First-principles data

crystal & symmetry & method & B$_{0}$ [GPa] \\
\hline
Fe4CoAs3Se & Cm & r2SCAN & 77 \\